Simulation summary

Ca(OH)Br [P63mc] by r2SCAN with spin–orbit coupling -> valence-band spin splitting 0.00 meV, CB spin splitting 0.00 meV